First-principles data

At the ωB97M-V/C-PCM//B3LYP-D4 level, HF$_{2}$⁻-mediated Si–O bond scission in the SiGe model cluster SiH(GeH$_{3}$)$_{2}$-OH in water (3 further explicit waters, etchant at 1 mol/L, associative path) (remark: this method missed its lab check) shows a Δ‡G at 25 °C (greatest increase from the reactants or any preceding local minimum) of 50.2 kJ/mol and a decadic logarithm of the Eyring–Polanyi rate per bond in s⁻¹ at 25 °C with etchant at 1 mol dm⁻³ of 4.0.
At the r2SCAN-D4/SMD//B3LYP-D4 level, the aqueous cleavage of the Ge-O bond of Ge(OH)3-OGe(OH)3 (a cluster model of GeO2) by water (no further explicit waters, etchant at 1 mol/L, an alternative to the lowest path found, associative path) (remark: this method missed its lab check) shows a Δ‡G at 25 °C (greatest increase from the reactants or any preceding local minimum) of 96.9 kJ/mol.
According to ωB97M-V/C-PCM//B3LYP-D4, the aqueous cleavage of the Si-C bond of Si(OH)F2-CH2SiH3 (a cluster model of SiC or SiCO) by F⁻ with NH4⁺ (3 further explicit waters, etchant at 1 mol/L, its parts already together, associative path) (remark: this method missed its lab check; B3LYP-D4 and ωB97M-V disagree, so the saddle may be misplaced) has a Δ‡G at 25 °C (greatest increase from the reactants or any preceding local minimum) of 136.2 kJ/mol and a log10(k$_{Eyring}$/s⁻¹) per bond at 25 °C with 1 mol/L pre-associated etchant of -11.1.
At the PBE0-D3(BJ)/SMD//B3LYP-D4 level, the aqueous cleavage of the Mo-O bond of MoO2(OH)-OMoO2OH (a cluster model of MoO3) by H3PO4 (no further explicit waters, etchant at 1 mol/L, an alternative to the lowest path found, a path on which the metal first binds the new group) (remark: this method missed its lab check; the metal has fewer neighbors than in many solids, so may react far more easily than its film; the metal may hold too few waters; ωB97M-V's barriers on metals are below measured ones; forms with a further bridge, which can be much lower, were left out) shows a Δ‡G at 25 °C (greatest increase from the reactants or any preceding local minimum) of 33.6 kJ/mol.
According to ωB97M-V/SMD//B3LYP-D4, the rupture of the Si–N bond of Si(NHSiH$_{3}$)$_{2}$(NH$_{2}$)-NH$_{2}$ (a molecular model of silicon nitride) by the OH⁻ anion together with the N(CH$_{3}$)$_{4}$⁺ cation in water (3 further explicit waters, etchant at 1 mol/L, its parts already together, associative path) (remark: this method missed its lab check; ωB97M-V's Si-N barriers are far below those from measured etch rates) has a Δ‡G at 25 °C (greatest increase from the reactants or any preceding local minimum) of 50.1 kJ/mol and a log10(k$_{Eyring}$/s⁻¹) per bond at 25 °C with 1 mol/L pre-associated etchant of 4.0.
According to LC-ωPBE-D3(BJ)/SMD//B3LYP-D4, the aqueous hydrolysis of the Si–H bond of Si(OSiH$_{3}$)(SiH$_{3}$)$_{2}$–H with the help of NH$_{3}$ (Si native oxide model cluster) (3 further explicit waters, etchant at 1 mol/L, associative path) (remark: this method missed its lab check) has a Δ‡G at 25 °C (greatest increase from the reactants or any preceding local minimum) of 64.7 kJ/mol and a decadic logarithm of the Eyring–Polanyi rate per bond in s⁻¹ at 25 °C with etchant at 1 mol dm⁻³ of 1.5.
According to r2SCAN-D4/SMD//B3LYP-D4, the aqueous-phase oxidation by the ClO⁻ anion of the Si-Si bond in Si(OH)$_{2}$-Si on a silicon (100) surface modeled by an edge of a ten-atom silicon cage with H termination (3 further explicit waters, etchant at 1 mol/L, one-step oxidation) (remark: this method missed its lab check; only the oxidant's O transfer was searched, and its Cl transfer may be much faster) has a Δ‡G at 25 °C (greatest increase from the reactants or any preceding local minimum) of 27.9 kJ/mol and a decadic logarithm of the Eyring–Polanyi rate per bond in s⁻¹ at 25 °C with etchant at 1 mol dm⁻³ of 7.9.
According to r2SCAN-D4/SMD//B3LYP-D4, the oxidation of the Si–Si bond in the silicon cluster model Si(OH)$_{3}$–SiH$_{2}$F by aqueous peracetic acid (3 further explicit waters, etchant at 1 mol/L, multistep oxidation) (remark: this method missed its lab check; a lower path may exist) has a Δ‡G at 25 °C (greatest increase from the reactants or any preceding local minimum) of 25.7 kJ/mol and a decadic logarithm of the Eyring–Polanyi rate per bond in s⁻¹ at 25 °C with etchant at 1 mol dm⁻³ of 8.3.